Calculated properties

1. Zr3TiO8 (P-43m), +2.4% biaxial strain in the (001) plane: PBEsol (remark: doubtful: two programs disagree under PBEsol) hole mass (harmonic mean over directions) 1.841 m_e
2. KBiSSe (R3m, #160), R3m-type order, 50% pairs of dissimilar atoms: r2SCAN hole mass (harmonic mean over directions) 1.558 m_e, energy relative to the R3m order with 33% unlike pairs 0.518 meV/atom